First-principles data

optB88-vdW gives a neutral Te-on-Ag antisite in Ag2HgSnTe4 (I-42m) (32-atom cell, from the pure elements) (remark: doubtful: it includes the strain energy of another functional's geometry) a formation enthalpy of 0.85 eV.
HSE06 predicts that the As_C defect in RbAgC2 (#123) (1 out of 16) has a calculated widest gap in the density of states around EF of 1.762 eV, a calculated energy gap between occupied and unoccupied states of 0.974 eV, a net μ_spin per cell of 1 μ_B and a max. atomic spin moment ms of 0.390 μ_B.
PET-OMat-S (machine-learned potential) gives Cd4MgZnS6 (#1) a Hill-averaged shear modulus GH of 20.17 GPa, an isotropic Young's modulus in the Voigt–Reuss–Hill (VRH) scheme of 54.01 GPa, a frequency of the highest optical mode at Γ in the computed cell of 334.7 cm-1, an E_mix (ref. Cd2MgS3 and Cd2ZnS3, both Cc) of 1.355 meV per atom, a ν (Hill average) of 0.339 and a polycrystalline longitudinal sound velocity of 4.474 km/s.
PBEsol gives the (11-20) surface of ScInSe2 (R3m) (5.7 Å film) an E_surf of 0.60 J m-2.
PET-OMAD-S (machine-learned potential) predicts that the Ga_Hg defect in ordered Cd0.5Hg0.25Zn0.25Te (#160) (1 out of 4) has a substitutional energy of -0.13 eV.
mBEEF gives the neutral V_Ti defect in CuTiO3 (copper titanate) (#2) (30-atom cell, chemical potentials of the pure elements) (remark: doubtful: it includes the strain energy of another functional's geometry) a formation enthalpy of 12.61 eV.
PBEsol predicts that rock-salt plutonium monoselenide has a DOS within ~0.4 eV of EF of 3.022 states/eV per atom, a spin polarization P close to the Fermi level of 90.77 % and a max. atomic spin moment ms of 5.024 μ_B.
r2SCAN predicts that the Ge_As defect (next to 1 Al and 3 Ga) in GaAl2As3 (#156) (1 out of 12) has a length of lattice vector a of 4.005 Å, a unit-cell edge length c of 9.898 Å, a doped-site bond distance d_avg, averaged over the 4 nearest neighbours of 2.458 Å and a relative variation of the volume per atom of 0.308 %.
PET-OMat-S (machine-learned potential) predicts that Y4SiPTe2 (#10) has an average volume per atom of 26.6 A^3/atom.
r²SCAN+SOC gives the (010) facet of Sc5HfN6 (#12) (film thickness 4.7 Å) (remark: doubtful) a WF of 2.63 eV.
TM gives KBiSSe (Cm) (remark: doubtful: it includes the strain energy of another functional's geometry) a formation energy per atom of -0.87 eV atom⁻¹.
PBEsol gives the neutral V_Te defect (site 1 of 3) in a sheet of ordered Sb2Se1.5Te1.5 (20-atom supercell) (remark: doubtful) a conduction band minimum below the vacuum level of 4.52 eV.
SevenNet-l3i5 (machine-learned potential) gives the (100) facet of Hf2Ni2Sn (#136) (film thickness 14.0 Å) an E_surf of 1.30 J m-2.
r²SCAN+D3(BJ)-ATM+SOC gives the Cu_Ge defect (4-fold site) in Sr2Ir4InGe3 (#21) (1 out of 9) a substitutional energy of 0.95 eV.
GW (G₀W₀@r²SCAN) gives SrLa2RuO6 (#148) (remark: doubtful) a calculated widest gap in the density of states around EF of 1.763 eV.
HSE06 gives Ir3B2 (#43) a DOS within ~0.2 eV of EF of 0.339 states/eV per atom.
BLYP gives the (001) facet of LaZrCu (#63) (film thickness 12.3 Å) a calculated bandgap energy of 0.00 eV.
OFR2 predicts that IrWO4 (#109) has a DOS within ~0.4 eV of EF of 0.460 states/eV per atom.
PET-OMAD-S+D3(BJ) (machine-learned potential) gives a two-dimensional crystal of In6TeS3Se2 (#8) (2-layer-thick film) a cleaving energy of 0.48 J m-2.
r²SCAN+rVV10+SOC predicts that a two-dimensional crystal of ReTe2 (rhenium ditelluride) (#2) (2-layer-thick film) has a calculated lowest direct band-gap energy E_dir of 0.957 eV.
r²SCAN+D3(BJ)-ATM+SOC predicts that the (110) facet of Sc5Sb4S (#139) (film thickness 11.4 Å) has a DOS within ~0.2 eV of EF of 0.259 states/eV per atom.
r2SCAN predicts that the (11-20) facet of CoAg3Cu2 (#156) (film thickness 5.4 Å) has a DOS within ~0.2 eV of EF of 0.377 states/eV per atom and a max. atomic spin moment ms of 2.060 μ_B.
PBEsol+DMFT predicts that a (10-10) film of Fe2Ge (about 11 Å thick, with Pt for the outermost Fe) has a largest long-lived d-shell local moment in the paramagnetic state of 2.297 μ_B, a largest equal-time local magnetic moment of any d shell of 2.586 μ_B and a m*/m_band of 3.741.
HSE06 gives the Pt_Pd defect (11-fold site) in BaPd4B (#62) (1 out of 16) a substitutional energy of -0.14 eV.
HSE06 predicts that the (010) facet of KLi2As (#59) (film thickness 9.9 Å) has a conduction band minimum below the vacuum level of 1.84 eV.
optB88-vdW gives the Bi_Si defect in β-cristobalite silica (#122) (with 12.5% bismuth) a net μ_spin per cell of 1 μ_B and a max. atomic spin moment ms of 0.152 μ_B.
r2SCAN gives AgAl5Se8 (P-42m) a formation energy per atom of -0.92 eV atom⁻¹.
HSE06 predicts that the (110) facet of xenotime holmium phosphate (film thickness 9.8 Å) has a magnetization M of 0.67 Bohr magnetons per atom.
In the lab, undoped ZnSiAs2 (chalcopyrite, I-42d) shows a band gap of 1.7 eV (300 K, direct). LDA gives In substituting for Zn in chalcopyrite ZnSiAs2 (I-42d) (1 in 8) a calculated widest gap in the density of states around EF of 0.888 eV and a calculated energy gap between occupied and unoccupied states of 0.000 eV.
PBEsol predicts that Al6As5N (#157) has a ν (Hill average) of 0.282, an estimated Vickers hardness (empirical correlation) of 6.494 GPa, a polycrystalline longitudinal sound velocity of 6.124 km/s, an aggregate shear-wave velocity VS of 3.372 km/s and a θD from the mean sound velocity of 411.2 K.
PBEsol gives SnSi4Ge4C (#8) an aggregate shear-wave velocity VS of 3.437 km/s and a θD from the mean sound velocity of 419.7 K.
HSE06 predicts that the (100) facet of NaLi2AgI4 (#121) (film thickness 16.5 Å) has a conduction band minimum below the vacuum level of 3.16 eV.